DFT results

Calculations on the Mn-Zn compound MnZn (Pm-3m) with DFT (PBEsol) (remark: doubtful) yield an electron spin polarization in an energy window around E_F of -56.73 %. With DFT (r2SCAN), we obtain for InGa2Al3Sb6 (indium gallium aluminum antimonide) (C2) (remark: doubtful) a CBM effective mass of 0.13 m_e. With DFT (r2SCAN), we obtain for ScTaO4 (scandium tantalum oxide) (C2/c) an average volume per atom of 11.0 A^3/atom. With DFT (PBE), we obtain for the Hf-Ta-V compound HfTaV4 (R-3m) an average volume per atom of 15.7 A^3/atom.